Relaxed structures from a DFT study of the reaction H* + H* → H2(g) (recombinative desorption; both atoms leave one Si atom) with both atoms from the first of two neighbouring top atoms that aren't dimerised (SiH-H and SiH-H) on H-covered Si(001)-2×1, strained by −3.0% in its plane

They can include metastable forms and reference structures, such as a clean host or a free molecule. Learned potentials proposed many of the starting structures, and made any amorphous part.

A slab (H48Si112), relaxed in r2SCAN+rVV10 with the first 64 atoms held:
160
Lattice="14.9135 0 0 0 14.9135 0 0 0 27.5" pbc="T T F"
H 1.864 0.753 6
H 5.593 0.753 6
H 9.321 0.753 6
H 13.049 0.753 6
H 1.864 2.975 6
H 5.593 2.975 6
H 9.321 2.975 6
H 13.049 2.975 6
H 1.864 4.482 6
H 5.593 4.482 6
H 9.321 4.482 6
H 13.049 4.482 6
H 1.864 6.704 6
H 5.593 6.704 6
H 9.321 6.704 6
H 13.049 6.704 6
H 1.864 8.21 6
H 5.593 8.21 6
H 9.321 8.21 6
H 13.049 8.21 6
H 1.864 10.432 6
H 5.593 10.432 6
H 9.321 10.432 6
H 13.049 10.432 6
H 1.864 11.938 6
H 5.593 11.938 6
H 9.321 11.938 6
H 13.049 11.938 6
H 1.864 14.16 6
H 5.593 14.16 6
H 9.321 14.16 6
H 13.049 14.16 6
Si 1.864 1.864 6.993
Si 5.593 1.864 6.993
Si 9.321 1.864 6.993
Si 13.049 1.864 6.993
Si 1.864 5.593 6.993
Si 5.593 5.593 6.993
Si 9.321 5.593 6.993
Si 13.049 5.593 6.993
Si 1.864 9.321 6.993
Si 5.593 9.321 6.993
Si 9.321 9.321 6.993
Si 13.049 9.321 6.993
Si 1.864 13.049 6.993
Si 5.593 13.049 6.993
Si 9.321 13.049 6.993
Si 13.049 13.049 6.993
Si 0 1.864 8.38
Si 3.728 1.864 8.38
Si 7.457 1.864 8.38
Si 11.185 1.864 8.38
Si 0 5.593 8.38
Si 3.728 5.593 8.38
Si 7.457 5.593 8.38
Si 11.185 5.593 8.38
Si 0 9.321 8.38
Si 3.728 9.321 8.38
Si 7.457 9.321 8.38
Si 11.185 9.321 8.38
Si 0 13.049 8.38
Si 3.728 13.049 8.38
Si 7.457 13.049 8.38
Si 11.185 13.049 8.38
Si 3.759 0 9.767
Si 7.423 0 9.767
Si 11.215 0 9.768
Si 14.88 0 9.769
Si 3.762 3.729 9.768
Si 7.427 3.729 9.769
Si 11.21 3.73 9.77
Si 14.885 3.728 9.766
Si 3.762 7.457 9.767
Si 7.42 7.457 9.766
Si 11.222 7.457 9.762
Si 14.885 7.457 9.768
Si 3.762 11.185 9.768
Si 7.427 11.185 9.769
Si 11.21 11.184 9.77
Si 14.885 11.186 9.766
Si 1.863 0 11.082
Si 9.319 0 11.082
Si 1.866 3.728 11.081
Si 9.317 3.739 11.095
Si 1.866 7.457 11.082
Si 9.326 7.457 11.068
Si 1.865 11.186 11.081
Si 9.317 11.175 11.095
Si 5.591 0 11.228
Si 13.047 0 11.231
Si 5.595 3.729 11.23
Si 13.05 3.72 11.221
Si 5.592 7.457 11.234
Si 13.049 7.457 11.227
Si 5.595 11.184 11.23
Si 13.05 11.194 11.221
Si 1.864 1.864 12.435
Si 9.315 1.865 12.436
Si 1.867 5.592 12.434
Si 9.298 5.618 12.443
Si 1.867 9.322 12.434
Si 9.298 9.296 12.443
Si 1.864 13.05 12.436
Si 9.316 13.048 12.436
Si 13.058 5.585 12.639
Si 13.058 9.328 12.639
Si 5.592 1.864 12.651
Si 13.046 1.864 12.656
Si 5.607 5.591 12.655
Si 5.607 9.322 12.655
Si 5.592 13.05 12.651
Si 13.046 13.049 12.656
Si 0.089 1.864 13.939
Si 3.639 1.864 13.938
Si 7.543 1.871 13.941
Si 11.089 1.862 13.94
Si 0.091 5.59 13.938
Si 3.645 5.591 13.935
Si 11.094 5.551 13.916
Si 0.091 9.324 13.938
Si 3.645 9.322 13.935
Si 11.093 9.363 13.916
Si 0.089 13.049 13.94
Si 3.639 13.049 13.939
Si 7.543 13.043 13.941
Si 11.089 13.051 13.94
Si 7.547 5.666 13.97
Si 7.547 9.248 13.971
Si 0.667 0 15.204
Si 3.062 0 15.203
Si 8.115 0 15.204
Si 10.51 0 15.206
Si 0.669 3.727 15.204
Si 3.064 3.73 15.203
Si 10.494 3.717 15.212
Si 8.098 3.754 15.191
Si 0.668 7.457 15.198
Si 3.066 7.457 15.199
Si 10.797 7.457 15.185
Si 0.67 11.186 15.204
Si 3.065 11.183 15.202
Si 8.098 11.16 15.191
Si 10.493 11.197 15.213
Si 7.577 7.457 15.509
H 9.272 7.454 15.785
H 11.47 7.457 16.515
H 0.087 0 16.579
H 3.64 0.001 16.579
H 7.539 -0.001 16.58
H 11.093 0.001 16.58
H 0.087 3.73 16.578
H 3.642 3.73 16.578
H 7.535 3.737 16.573
H 11.088 3.737 16.58
H 0.088 7.456 16.573
H 3.64 7.458 16.576
H 0.089 11.182 16.579
H 3.643 11.184 16.578
H 7.534 11.177 16.573
H 11.087 11.178 16.581
